Calculated properties

Formula; Case; Theory; Remark; Result
reaction Zr(CH3O)(MeCp)2(CH3)* + H* → Zr(CH3O)(MeCp)2* + CH4* on Si-terminated ZrSi2(021) (axes c < a < b); -; RPBE//rev-vdW-DF2; "the saddle is only one stage's, and another may be higher; DFT didn't follow the whole path"; ΔE‡ from the separately adsorbed reactants 1.41 eV
amorphous gallium zinc oxide with an atomic Ga:Zn ratio of 2:1; "O atom (bonded to 2 Ga and 2 Zn; 2.66 Å from the defect) at an O vacancy (charge +2; the missing O was bonded to 2 Ga and 2 Zn; nearest metals Ga at 2.1 Å, Ga at 2.3 Å, Zn at 2.4 Å, Zn at 2.7 Å and Ga at 3.6 Å)"; DFT-r2SCAN; "such values missed their lab check; a learned potential made the glass"; "¹⁷O quadrupole coupling C_Q (eQV_zz/h) -4.00 MHz; asymmetry η_Q of the quadrupole coupling tensor 0.46"